Crystal; Symmetry; Case; Functional; Remark; Result
Ta2C; P-3m1; Ag diffusion via vacancies, Ta-site species + V_Ta pair, chemical-potential range cut off by elemental precipitation or spontaneous vacancies, stability against other compounds not imposed; DFT-r2SCAN; "this method missed its lab check; diffusion in real samples may be far faster"; "E_a for diffusion, equilibrium c_v, Ta-rich 8.03 eV; E_a for diffusion, equilibrium c_v, C-rich 6.93 eV"
Al3Ti; I4/mmm; In diffusion via vacancies, Al-site species + V_Al pair, chemical-potential range cut off by elemental precipitation or spontaneous vacancies, stability against other compounds not imposed; PBEsol on r2SCAN geometries; "the same calculation in r2SCAN missed its lab check; an upper bound; diffusion in real samples may be far faster"; "E_a for diffusion, equilibrium c_v, Ti-rich 2.62 eV; E_a for diffusion, equilibrium c_v, Al-rich 3.16 eV"
Rh; Fm-3m; Ru diffusion via vacancies, replacing rhodium, with a rhodium-site vacancy as its partner; DFT-r2SCAN; this method missed its lab check on differences between solutes; "Q with thermal equilibrium vacancies 3.93 eV; activation energy of diffusion at a fixed vacancy concentration 2.08 eV"
TaN; P-6m2; Al migration by the vacancy mechanism, on N's site, paired with a vacancy of N, rich limits set by the pure elements or spontaneous vacancies, ignoring other compounds; optB86b-vdW on r2SCAN geometries; "the same calculation in r2SCAN missed its lab check; may not be converged with the cell's size; an upper bound; diffusion in real samples may be far faster"; "E_a for diffusion, equilibrium c_v, Ta-rich 5.38 eV; E_a for diffusion, equilibrium c_v, N-rich 8.05 eV"
W; Pm-3n; Ru diffusion via vacancies, replacing tungsten, with a tungsten-site vacancy as its partner; DFT-r2SCAN; this method missed its lab check on differences between solutes; "Q with thermal equilibrium vacancies 6.78 eV; activation energy of diffusion at a fixed vacancy concentration 3.02 eV"
ZrN; Fm-3m; Cu migration by the vacancy mechanism, on Zr's site, paired with a vacancy of Zr, rich limits set by the pure elements or spontaneous vacancies, ignoring other compounds; PBEsol on r2SCAN geometries; "the same calculation in r2SCAN missed its lab check; diffusion in real samples may be far faster"; "E_a for diffusion, equilibrium c_v, Zr-rich 5.90 eV; E_a for diffusion, equilibrium c_v, N-rich 2.93 eV"
Mo; Im-3m; Mo migration by the vacancy mechanism, self-diffusion; DFT-r2SCAN; -; Q with thermal equilibrium vacancies 4.46 eV
AlNi; Pm-3m; Ru diffusion via vacancies, Ni-site species + V_Ni pair, chemical-potential range cut off by elemental precipitation or spontaneous vacancies, stability against other compounds not imposed; RPBE on r2SCAN geometries; "the same calculation in r2SCAN missed its lab check; diffusion in real samples may be far faster"; "E_a for diffusion, equilibrium c_v, Ni-rich 4.19 eV; E_a for diffusion, equilibrium c_v, Al-rich 3.15 eV"